DFT results

(110) tetragonal intermetallic Rh4PtAl5 surface (P4/mmm, No. 123), film 4.2 angstroms in thickness by r²SCAN → mean distance to the nearest neighbour 2.546 Å, distance between the film's outermost nuclei 2.113 Å, shortest distance between two atoms 2.535 Å
trigonal TaMoSi2C4 (P3m1, No. 156), Ga-on-Mo substitution (Ga_Mo), sublattice concentration 1/4 by HSE06 → substitution energy 0.22 eV
ordered ReO3-type FeZrF6 by r²SCAN+rVV10 (remark: doubtful: the run may have ended in a false, metastable or unconverged electronic or spin state) → density of states within about 0.4 eV of the Fermi level 0.502 states/eV per atom, spin polarisation near the Fermi level -100 %
AlSCl, neutral vacancy on the Al sublattice (V_Al) in a sheet, supercell of 36 atoms by LDA (remark: doubtful) → ionization potential 7.72 eV
monoclinic Ti3Mo4RuN8 (titanium molybdenum ruthenium nitride) (Cm, No. 8), neutral vacancy on the Mo sublattice (V_Mo) (site 2 of 4), supercell of 32 atoms by r²SCAN+D3(BJ) → density of states within about 0.4 eV of the Fermi level 0.398 states/eV per atom
(10-11) monoclinic intermetallic MgZr2 surface (C2/m, No. 12), film 10.9 angstroms in thickness by HSE06 → work function 3.78 eV
orthorhombic TiMo3Te8 (titanium molybdenum telluride) (Pmm2, No. 25), neutral vacancy on the Mo sublattice (V_Mo) (site 2 of 3), 24-atom host supercell, chemical potentials taken from the elemental phases by PET-MAD-S 1.6 (machine-learned potential) (remark: doubtful: it includes the strain energy of another functional's geometry) → defect formation energy 2.99 eV
monoclinic MgAgF4 (magnesium silver fluoride) (P21/c, No. 14), (001) facet, film 10.8 angstroms in thickness by r²SCAN → mean distance to the nearest neighbour 1.970 Å, distance between the film's outermost nuclei 9.885 Å, shortest distance between two atoms 1.899 Å
CaYAu2Ga4 (Amm2), neutral Au-on-Ca antisite, 32-atom cell, from the pure elements by PBEsol → defect formation energy 2.36 eV
(111) cubic intermetallic Co3Ni surface (Pm-3m, No. 221), film 8.0 angstroms in thickness by PBEsol → net moment 1.43 μB per atom
trigonal ordered Hf0.8Ti0.2S0.8Se1.2 (P3m1, No. 156), neutral vacancy on the Se sublattice (V_Se) (site 2 of 6), 45-atom host supercell, chemical potentials taken from the elemental phases by rVV10 → defect formation energy 3.41 eV
tetragonal CsRu2P2 (cesium ruthenium phosphide) (I4/mmm, No. 139) by BEEF-vdW → volume 23.5 Å³ per atom